manganese at the coincidence-lattice interface of copper (111) with the oxygen-terminated (0001) face of α-phase Al2O3, interfacial solute density of one atom per 0.72 nm², 13:4 surface cells in coincidence at 13.9°, Al2O3 side strained by -4.2% and -4.2% by RPBE (remark: not checked against measurements; an idealized interface, with no sites tried inside the Al2O3; a lower, rearranged form isn't counted; the host has moments that may be an artifact) -> ΔE_seg for the most stable segregation site, bulk Cu substitutional reference (negative = attractive) -2.23 eV
Sb at the Cu(111)/Ta2N(0001) coincidence interface (trigonal Ta2N, Ta-terminated), solute on an Cu site, 1.0 Å from the interface, 0.72 nm²/solute, 13:9 matched surface cells, rotated 13.9°, Ta2N strained by -1.2%/-1.2% by r²SCAN (remark: not checked against measurements; an idealized interface, with no sites tried inside the Ta2N) -> solute binding energy relative to a substitutional site in bulk Cu, negative if bound -0.20 eV
fcc Cu Σ7 (321)[-111] symmetrical tilt boundary containing Bi, solute on the Cu site 1.6 Å away from the interface plane, boundary area of 0.96 nm² per solute atom by r²SCAN (remark: this method missed its lab check) -> solute binding energy relative to a substitutional site in bulk Cu, negative if bound -0.84 eV
Fe at the coincidence interface of Cu(111) with Ti-terminated TiN(111), substituting on the most compressed Cu site, one solute atom per 0.66 nm², matched at 4:3 surface cells, rotated by 30°, TiN strained by -2.4% and -2.4% by r²SCAN (remark: not checked against measurements; an idealized interface, with no sites tried inside the TiN) -> solute binding energy relative to a substitutional site in bulk Cu, negative if bound -0.07 eV